## orthorhombic Al6 Ir5 (Immm)
r²SCAN+rVV10 results
formation energy from the elements: -1.0 eV atom⁻¹

## tetragonal Ag2HgBr4 (silver tetrabromomercurate(II)) (I-4)
HSE06 results
Hill-averaged shear modulus G_H: 4.01 GPa
Hill Young's modulus E_H: 10.53 GPa
elastic stiffness coefficient c11: 12.70 GPa
elastic stiffness coefficient c12: 9.40 GPa
elastic stiffness coefficient c13: 7.24 GPa
elastic stiffness coefficient c33: 11.39 GPa

## trigonal F1 Ga1 S1 (P3m1)
HISS results
calculated energy gap: 5.2 eV

## trigonal Al1 As1 In3 Sb3 (P3m1), P substitutional on As, 1 in 4
rev-vdW-DF2 results
density of states within about 0.4 eV of the Fermi energy: 0.072 states/eV per atom

## S4 Sn1 W1, Al substitutional on Sn in a sheet, 1 in 6
PBEsol results
work function: 5.9 eV

## Hf2Zr2S5Te3 (Pm), sheet, 3 layers
rVV10 results
density of states within about 0.2 eV of the Fermi energy: 0.123 states/eV per atom

## cubic Co1 Pt3 (Pm-3m), Hf substitutional on Co, 1 in 8
AM05 results
density of states within about 0.4 eV of the Fermi energy: 1.367 states/eV per atom
spin polarization ratio near the Fermi energy: -45.08 %
total spin magnetic moment of the cell: 19.85 μ_B
highest spin moment of any atom: 2.012 μ_B

## LaRhIn2 (Cmcm), (001) surface, 11.9 Å film
PBEsol results
surface energy σ: 1.2 J/m²